Computed values

Calculations on the gas-phase reaction AlH3(NEtMe2) → AlH(NEtMe2) + H2 with r2SCAN-D4//PBE0-D3(BJ) (remark: not checked against measurements) yield a reaction enthalpy change, ΔH_rxn (298 K) of 194.2 kJ mol⁻¹.
With CCSD(T)//PBE0-D3(BJ), we obtain for the gas-phase reaction MgEt2 + NH3 → MgEt(NH2) + C2H6 (remark: not checked against measurements) a reaction enthalpy change, ΔH_rxn (298 K) of -94.0 kJ mol⁻¹.